First-principles data

[r2SCAN+D4] Mg2CdZn5O8 (P3m1), neutral vacant Zn site (site 1 of 5), 64-atom simulation cell, with respect to the elemental phases: defect formation energy = 6.41 eV
[GGA-PBEsol] Zn2SSe (Pm), neutral Zn vacancy (site 2 of 6), 24-atom cell, from the pure elements: defect formation energy = 3.59 eV
[HSE] WMo11 (Immm), neutral vacant Mo site (site 5 of 5), 24-atom simulation cell, W-rich chemical potentials (remark: doubtful: it includes the strain energy of another functional's geometry): defect formation energy = 3.95 eV
[HSE] PdSn2 (Fm-3m), neutral Pd-on-Sn antisite, 24-atom cell, Sn-rich (remark: doubtful: it includes the strain energy of another functional's geometry): defect formation energy = 1.25 eV
[GGA-PBEsol] potassium hexafluoropalladate(IV) (K2PdF6) (P-3m1), neutral vacant F site, 27-atom simulation cell, with respect to the elemental phases: defect formation energy = 2.77 eV
[GGA-PBEsol] Hg3SeTe2 (P3m1), neutral interstitial O atom, 36-atom simulation cell, with respect to the elemental phases: defect formation energy = -0.04 eV
[PET-OMAD-S (machine-learned potential)] CaZnIn (P31m), neutral In antisite on the Zn site, 27-atom simulation cell, with respect to the elemental phases: defect formation energy = -0.41 eV
[r2SCAN+SOC] Ta3W (P4/mmm), neutral interstitial N atom, 32-atom simulation cell, W-rich chemical potentials (remark: doubtful: it includes the strain energy of another functional's geometry): defect formation energy = -2.22 eV
[r2SCAN+SOC] La2Ir4Sn3Ge (P-4m2), neutral vacant Sn site (4-fold site), 30-atom simulation cell, with respect to the elemental phases (remark: doubtful: it includes the strain energy of another functional's geometry): defect formation energy = 0.93 eV
[GGA-PBEsol] Y2RuNi3Ga4 (P-4m2), neutral vacant Ni site (4-fold site), 30-atom simulation cell, with respect to the elemental phases: defect formation energy = 1.49 eV
[optPBE-vdW] Ni7Al (Fm-3m), neutral B interstitial, 32-atom cell, Al-rich (remark: doubtful: it includes the strain energy of another functional's geometry): defect formation energy = 1.03 eV
[PET-OMat-S (machine-learned potential)] W2IrPt (P4/mmm), neutral Pt antisite on the W site, 36-atom simulation cell, with respect to the elemental phases: defect formation energy = 0.23 eV
[GGA-PBEsol] Ba2Pt4Ga3Sb (C222), neutral Sb antisite on the Pt site (site 1 of 3), 30-atom simulation cell, with respect to the elemental phases: defect formation energy = 0.75 eV
[SCAN+rVV10] Ga4Al4As7Sb (Cm), neutral As vacancy (site 7 of 7), 32-atom cell, from the pure elements (remark: doubtful: it includes the strain energy of another functional's geometry): defect formation energy = 3.86 eV
[r²SCAN] HfTi3N4 (I4/mmm), neutral N vacancy (next to 2 Hf and 4 Ti), 32-atom cell, from the pure elements: defect formation energy = 3.47 eV
[r2SCAN+rVV10] SnGe7 (P-4m2), neutral vacant Ge site (site 2 of 4), 32-atom simulation cell, Ge-rich chemical potentials (remark: doubtful: it includes the strain energy of another functional's geometry): defect formation energy = 2.05 eV